Computed values

Task: estimate the DD-r2SCAN result for Ge on Si's site next to interstitial Na in α-quartz SiO2 (space group P3221) (net spin 1 μB at charge 0 and 0 μB at charge -1, in a metastable form at charge 0) (remark: it has rearranged away from the named sites; one charge is never the lowest (negative U); such values missed their lab check).
Answer: full width at half maximum of the emission band at 0 K for electron capture at charge 0 0.67 eV and full width at half maximum of the emission band at 0 K for hole capture at charge -1 0.63 eV

Q: What does DD-r2SCAN give for the indium–vacancy complex (In_Zn–V_O) in OZn (net spin 1 μB at charge +2 and 0 μB at charge +1) (remark: one charge is never the lowest (negative U); the pair isn't bound at some charges; such values missed their lab check)?
A: The full width at half maximum of the emission band at 0 K for electron capture at charge +2 is 0.37 eV.

Task: estimate the HSE result for N on O's site in rutile SnO2 (space group P42/mnm) (net spin 1 μB at charge 0 and 0 μB at charge -1) (remark: such values missed their lab check).
Answer: full width at half maximum of the emission band at 0 K for hole capture at charge -1 0.51 eV

Task: estimate the HISS result for the zirconium–vacancy complex (Zr_Ga–V_Ga) in monoclinic Ga₂O₃ (on the Ga site with 4 O neighbours at a mean 1.84 Å and the Ga site with 4 O neighbours at a mean 1.84 Å, net spin 2 μB at charge 0 and 1 μB at charge -1) (remark: it has rearranged away from the named sites; one charge is never the lowest (negative U); the host also self-traps holes; such values missed their lab check).
Answer: full width at half maximum of the emission band at 0 K for hole capture at charge -1 0.59 eV

Q: What does DD-r2SCAN give for C on O's site next to Sn on Hf's site in monoclinic HfO2 (space group P21/c) (on the O site with 4 Hf neighbours at a mean 2.20 Å, net spin 1 μB at charge -1 and 0 μB at charge -2) (remark: one charge is never the lowest (negative U); such values missed their lab check)?
A: The full width at half maximum of the emission band at 0 K for electron capture at charge -1 is 0.51 eV.

Q: What does HSE give for the gallium–vacancy complex (Ga_Hf–V_O) in HfO₄Zr (space group No. 7) (on the O site with 2 Hf + 1 Zr neighbours at a mean 2.11 Å, net spin 0 μB at charge -1 and 1 μB at charge -2) (remark: the host also self-traps holes; such values missed their lab check)?
A: The full width at half maximum of the emission band at 0 K for hole capture at charge -2 is 0.42 eV.

Task: estimate the r²SCAN result for the cadmium–vacancy complex (Cd_Ga–V_Ga) in GaN (net spin 1 μB at charge +1 and 0 μB at charge 0) (remark: the same atoms are lower as another defect; such values missed their lab check).
Answer: full width at half maximum of the emission band at 0 K for electron capture at charge +1 0.39 eV

Q: What does DD-r2SCAN give for a silicon antisite on the hafnium site (Si_Hf) in HfO₄Si (space group No. 141) (net spin 2 μB at charge +2 and 1 μB at charge +1) (remark: the same atoms are lower as another defect; such values missed their lab check)?
A: The full width at half maximum of the emission band at 0 K for electron capture at charge +2 is 0.57 eV.

Q: What does HISS give for the hafnium–vacancy complex (Hf_In–V_Ga) in GaInO₄Zn (space group No. 10) (with its cations ordered, on the In site with 6 O neighbours at a mean 2.19 Å, net spin 1 μB at charge -1 and 0 μB at charge -2) (remark: such values missed their lab check)?
A: The full width at half maximum of the emission band at 0 K for hole capture at charge -2 is 0.48 eV.

Q: What does HSE give for the gold–bismuth complex (Au_Si–Bi_Si) in Si (net spin 0 μB at charge 0 and 1 μB at charge -1) (remark: the spin is unsure; such values missed their lab check)?
A: The full width at half maximum of the emission band at 0 K for electron capture at charge 0 is 0.09 eV and the full width at half maximum of the emission band at 0 K for hole capture at charge -1 is 0.09 eV.

Task: estimate the r²SCAN result for rhodium on the titanium site (Rh_Ti) in rutile (O₂Ti) (net spin 1 μB at charge 0 and 0 μB at charge -1) (remark: depends on the cell's size; such values missed their lab check).
Answer: full width at half maximum of the emission band at 0 K for electron capture at charge 0 0.46 eV

Task: estimate the r²SCAN result for rhenium on the aluminum site (Re_Al) in AlN (net spin 5 μB at charge -1 and 4 μB at charge -2, in a metastable form at charge -2) (remark: such values missed their lab check).
Answer: full width at half maximum of the emission band at 0 K for hole capture at charge -2 0.44 eV

Task: estimate the HISS result for silver on the germanium site (Ag_Ge) in argutite (GeO₂) (net spin 1 μB at charge 0 and 2 μB at charge -1) (remark: such values missed their lab check).
Answer: full width at half maximum of the emission band at 0 K for electron capture at charge 0 0.69 eV and full width at half maximum of the emission band at 0 K for hole capture at charge -1 0.61 eV

Task: estimate the DD-r2SCAN result for copper on the yttrium site (Cu_Y) in bixbyite O₃Y₂ (on the Y site with 6 O neighbours at a mean 2.28 Å, net spin 1 μB at charge -1 and 0 μB at charge -2) (remark: it has rearranged away from the named sites; such values missed their lab check).
Answer: full width at half maximum of the emission band at 0 K for electron capture at charge -1 0.50 eV

Q: What does DD-r2SCAN give for tin on the lanthanum site (Sn_La) in A-type La₂O₃ (net spin 0 μB at charge -1 and 1 μB at charge -2, in a metastable form at charge -1) (remark: one charge is never the lowest (negative U); one vibration describes it poorly; the host also self-traps holes; such values missed their lab check)?
A: The full width at half maximum of the emission band at 0 K for hole capture at charge -2 is 0.39 eV.

Q: What does r²SCAN give for carbon on the sulfur site (C_S) in molybdenite (MoS₂) (space group No. 194) (net spin 0 μB at charge 0 and 1 μB at charge -1) (remark: such values missed their lab check)?
A: The full width at half maximum of the emission band at 0 K for electron capture at charge 0 is 0.15 eV and the full width at half maximum of the emission band at 0 K for hole capture at charge -1 is 0.11 eV.